According to r²SCAN shifted to the HSE06 gap, Mg₃SeS₂ [Cc, monoclinic] has an E_onset (direct absorption, α = 1/μm) of 4.15 eV, a computed absorption onset relative to the band gap of 0.07 eV, an E_onset (direct absorption, α = 10/μm) of 5.07 eV, an optical absorption coefficient for vertical transitions at a wavelength of 589 nm of 0.00 per μm and a photovoltaic efficiency limit of a 0.5 μm film from direct optical transitions of 0.0 %.

At the r²SCAN+rVV10 shifted to the HSE06 gap level, Fr₃NpCl₆ [C2/m, monoclinic] shows an E_onset (direct absorption, α = 1/μm) of 4.46 eV, a computed absorption onset relative to the band gap of 1.09 eV, an E_onset (direct absorption, α = 10/μm) of 4.71 eV, an optical absorption coefficient for vertical transitions at a wavelength of 589 nm of 0.00 per μm and a photovoltaic efficiency limit of a 0.5 μm film from direct optical transitions of 0.2 %.

According to r²SCAN shifted to the HSE06 gap, LaScO₃ [P6₃/mmc, hexagonal] has an E_onset (direct absorption, α = 1/μm) of 5.56 eV, a computed absorption onset relative to the band gap of 0.65 eV, an E_onset (direct absorption, α = 10/μm) of 6.55 eV, an optical absorption coefficient for vertical transitions at a wavelength of 589 nm of 0.00 per μm and a photovoltaic efficiency limit of a 0.5 μm film from direct optical transitions of 0.0 %.

At the r²SCAN+rVV10 shifted to the HSE06 gap level, YSbI₆ [C2, monoclinic] shows an E_onset (direct absorption, α = 1/μm) of 3.12 eV, a computed absorption onset relative to the band gap of 0.10 eV, an E_onset (direct absorption, α = 10/μm) of 3.23 eV, an optical absorption coefficient for vertical transitions at a wavelength of 589 nm of 0.00 per μm and a photovoltaic efficiency limit of a 0.5 μm film from direct optical transitions of 3.1 %.

At the r²SCAN shifted to the HSE06 gap level, LiPuO₂(PO₄) [P1̄, triclinic] shows an E_onset (direct absorption, α = 1/μm) of 3.26 eV, a computed absorption onset relative to the band gap of 0.10 eV, an E_onset (direct absorption, α = 10/μm) of 3.87 eV, an optical absorption coefficient for vertical transitions at a wavelength of 589 nm of 0.00 per μm and a photovoltaic efficiency limit of a 0.5 μm film from direct optical transitions of 2.3 %.

At the r²SCAN shifted to the HSE06 gap level, Sb₃O₄F [P2/c, monoclinic] shows an E_onset (direct absorption, α = 1/μm) of 3.93 eV, a computed absorption onset relative to the band gap of 0.21 eV, an E_onset (direct absorption, α = 10/μm) of 4.30 eV, an optical absorption coefficient for vertical transitions at a wavelength of 589 nm of 0.00 per μm and a photovoltaic efficiency limit of a 0.5 μm film from direct optical transitions of 0.1 %.

At the r²SCAN shifted to the HSE06 gap level, AcO(NO₃) [Pmmn, orthorhombic] shows an E_onset (direct absorption, α = 1/μm) of 4.23 eV, a computed absorption onset relative to the band gap of 0.22 eV, an E_onset (direct absorption, α = 10/μm) of 4.49 eV, an optical absorption coefficient for vertical transitions at a wavelength of 589 nm of 0.00 per μm and a photovoltaic efficiency limit of a 0.5 μm film from direct optical transitions of 0.0 %.

According to r²SCAN+rVV10 shifted to the HSE06 gap, KSr2SbBr8 [P2/m] has an E_onset (direct absorption, α = 1/μm) of 3.27 eV, a computed absorption onset relative to the band gap of 0.00 eV, an E_onset (direct absorption, α = 10/μm) of 3.61 eV, an optical absorption coefficient for vertical transitions at a wavelength of 589 nm of 0.00 per μm and a photovoltaic efficiency limit of a 0.5 μm film from direct optical transitions of 2.4 %.

At the r²SCAN+U shifted to the HSE06 gap level, K₂Fe(SO₄)F₃ [Pbcn, orthorhombic] shows an E_onset (direct absorption, α = 1/μm) of 4.09 eV, a computed absorption onset relative to the band gap of 0.01 eV, an E_onset (direct absorption, α = 10/μm) of 4.28 eV, an optical absorption coefficient for vertical transitions at a wavelength of 589 nm of 0.00 per μm and a photovoltaic efficiency limit of a 0.5 μm film from direct optical transitions of 0.0 %.

According to r²SCAN shifted to the HSE06 gap, ErCrO₄(OH) [P2₁/c, monoclinic] (remark: 4f levels left out) has an E_onset (direct absorption, α = 1/μm) of 4.00 eV, a computed absorption onset relative to the band gap of 0.14 eV, an E_onset (direct absorption, α = 10/μm) of 4.10 eV, an optical absorption coefficient for vertical transitions at a wavelength of 589 nm of 0.00 per μm and a photovoltaic efficiency limit of a 0.5 μm film from direct optical transitions of 0.0 %.

At the r²SCAN shifted to the HSE06 gap level, Sr2(BO3)Br [P-3m1] shows an E_onset (direct absorption, α = 1/μm) of 5.94 eV, a computed absorption onset relative to the band gap of 1.22 eV, an E_onset (direct absorption, α = 10/μm) of 6.85 eV, an optical absorption coefficient for vertical transitions at a wavelength of 589 nm of 0.00 per μm and a photovoltaic efficiency limit of a 0.5 μm film from direct optical transitions of 0.0 %.

At the r²SCAN shifted to the HSE06 gap level, Li₂BaHfS₄ [I4̄2m, tetragonal] shows an E_onset (direct absorption, α = 1/μm) of 4.32 eV, a computed absorption onset relative to the band gap of 0.45 eV, an E_onset (direct absorption, α = 10/μm) of 4.49 eV, an optical absorption coefficient for vertical transitions at a wavelength of 589 nm of 0.00 per μm and a photovoltaic efficiency limit of a 0.5 μm film from direct optical transitions of 0.0 %.

According to r²SCAN+rVV10 shifted to the HSE06 gap, C₁₁H₁₂O₅ [P1̄, triclinic] has an E_onset (direct absorption, α = 1/μm) of 6.11 eV, a computed absorption onset relative to the band gap of 0.77 eV, an E_onset (direct absorption, α = 10/μm) of 7.46 eV, an optical absorption coefficient for vertical transitions at a wavelength of 589 nm of 0.00 per μm and a photovoltaic efficiency limit of a 0.5 μm film from direct optical transitions of 0.0 %.

According to r²SCAN shifted to the HSE06 gap, TlPO₄·H₂O [P1̄, triclinic] has an E_onset (direct absorption, α = 1/μm) of 4.24 eV, a computed absorption onset relative to the band gap of 0.68 eV, an E_onset (direct absorption, α = 10/μm) of 4.80 eV, an optical absorption coefficient for vertical transitions at a wavelength of 589 nm of 0.00 per μm and a photovoltaic efficiency limit of a 0.5 μm film from direct optical transitions of 0.1 %.

According to r²SCAN+rVV10 shifted to the HSE06 gap, Na₂HgSnCl₆ [R3, rhombohedral] has an E_onset (direct absorption, α = 1/μm) of 2.96 eV, a computed absorption onset relative to the band gap of 0.38 eV, an E_onset (direct absorption, α = 10/μm) of 2.96 eV, an optical absorption coefficient for vertical transitions at a wavelength of 589 nm of 0.00 per μm and a photovoltaic efficiency limit of a 0.5 μm film from direct optical transitions of 4.2 %.

According to r²SCAN+U shifted to the HSE06 gap, Cs₄Mn₃F₁₀ [I4/mmm, tetragonal] has an E_onset (direct absorption, α = 1/μm) of 6.58 eV, a computed absorption onset relative to the band gap of 0.97 eV, an E_onset (direct absorption, α = 10/μm) of 7.62 eV, an optical absorption coefficient for vertical transitions at a wavelength of 589 nm of 0.00 per μm and a photovoltaic efficiency limit of a 0.5 μm film from direct optical transitions of 0.0 %.

At the r²SCAN+rVV10 shifted to the HSE06 gap level, BeInCl3 [C2/m] shows an E_onset (direct absorption, α = 1/μm) of 4.29 eV, a computed absorption onset relative to the band gap of 0.41 eV, an E_onset (direct absorption, α = 10/μm) of 4.65 eV, an optical absorption coefficient for vertical transitions at a wavelength of 589 nm of 0.00 per μm and a photovoltaic efficiency limit of a 0.5 μm film from direct optical transitions of 0.0 %.

According to r²SCAN shifted to the HSE06 gap, LiBiTi2O6 [R3] has an E_onset (direct absorption, α = 1/μm) of 4.08 eV, a computed absorption onset relative to the band gap of 0.07 eV, an E_onset (direct absorption, α = 10/μm) of 4.14 eV, an optical absorption coefficient for vertical transitions at a wavelength of 589 nm of 0.00 per μm and a photovoltaic efficiency limit of a 0.5 μm film from direct optical transitions of 0.0 %.

According to r²SCAN shifted to the HSE06 gap, Ca₄V₂O₉ [P3̄c1, trigonal] has an E_onset (direct absorption, α = 1/μm) of 3.69 eV, a computed absorption onset relative to the band gap of 0.04 eV, an E_onset (direct absorption, α = 10/μm) of 3.91 eV, an optical absorption coefficient for vertical transitions at a wavelength of 589 nm of 0.00 per μm and a photovoltaic efficiency limit of a 0.5 μm film from direct optical transitions of 0.5 %.

According to r²SCAN+rVV10 shifted to the HSE06 gap, C8H12MnN10O2 [Cc] has an E_onset (direct absorption, α = 1/μm) of 4.47 eV, a computed absorption onset relative to the band gap of 0.01 eV, an E_onset (direct absorption, α = 10/μm) of 5.99 eV, an optical absorption coefficient for vertical transitions at a wavelength of 589 nm of 0.00 per μm and a photovoltaic efficiency limit of a 0.5 μm film from direct optical transitions of 0.0 %.

According to r²SCAN shifted to the HSE06 gap, silinaite (NaLiSi₂O₅·2H₂O) has an E_onset (direct absorption, α = 1/μm) of 7.29 eV, a computed absorption onset relative to the band gap of 0.39 eV, an E_onset (direct absorption, α = 10/μm) of 8.54 eV, an optical absorption coefficient for vertical transitions at a wavelength of 589 nm of 0.00 per μm and a photovoltaic efficiency limit of a 0.5 μm film from direct optical transitions of 0.0 %.

According to r²SCAN+rVV10 shifted to the HSE06 gap, K₈I₃Br₄Cl [R3̄m, rhombohedral] has an E_onset (direct absorption, α = 1/μm) of 5.15 eV, a computed absorption onset relative to the band gap of 0.07 eV, an E_onset (direct absorption, α = 10/μm) of 6.27 eV, an optical absorption coefficient for vertical transitions at a wavelength of 589 nm of 0.00 per μm and a photovoltaic efficiency limit of a 0.5 μm film from direct optical transitions of 0.0 %.

According to r²SCAN+rVV10 shifted to the HSE06 gap, Na₃I₂Br [I4/mmm, tetragonal] has an E_onset (direct absorption, α = 1/μm) of 4.86 eV, a computed absorption onset relative to the band gap of 0.04 eV, an E_onset (direct absorption, α = 10/μm) of 5.88 eV, an optical absorption coefficient for vertical transitions at a wavelength of 589 nm of 0.00 per μm and a photovoltaic efficiency limit of a 0.5 μm film from direct optical transitions of 0.0 %.

According to r²SCAN+rVV10 shifted to the HSE06 gap, Na₂LiIrBr₆ [R3, rhombohedral] has an E_onset (direct absorption, α = 1/μm) of 3.48 eV, a computed absorption onset relative to the band gap of 0.06 eV, an E_onset (direct absorption, α = 10/μm) of 3.62 eV, an optical absorption coefficient for vertical transitions at a wavelength of 589 nm of 0.00 per μm and a photovoltaic efficiency limit of a 0.5 μm film from direct optical transitions of 1.4 %.